Computed values

Ba2MnIF5 (C2/m) was studied in HSE06, where its largest atom-resolved magnetic moment equals 4.24 Bohr magnetons, its volume magnetization μ$_{0M}$ equals 0.00 T and its energy gain of the FM state over the most stable alternative spin configuration equals -5 meV per magnetic atom.
Within PBE+U, CuCrF$_6$ (#13) is found to have a largest atom-resolved magnetic moment of 2.18 Bohr magnetons, a volume magnetization μ$_{0M}$ of 0.00 T and an energy gain of the FM state over the most stable alternative spin configuration of -146 meV per magnetic atom.
Within r2SCAN+U, LiFeO2 (P-4m2) is found to have a largest atom-resolved magnetic moment of 3.71 Bohr magnetons, a volume magnetization μ$_{0M}$ of 0.00 T and an energy gain of the FM state over the most stable alternative spin configuration of -274.3 meV per magnetic atom. In experiments on LiFeO2 (tetragonal, I41/amd), the ordered moment is 4.5 μB (for Fe, 77 K).
La$_3$MnON$_4$ (#140) was studied in PBE, where its largest atom-resolved magnetic moment equals 1.11 Bohr magnetons, its volume magnetization μ$_{0M}$ equals 0.00 T, its Fermi-level spin polarization magnitude equals 0.0 % and its energy gain of the FM state over the most stable alternative spin configuration equals -38 meV per magnetic atom.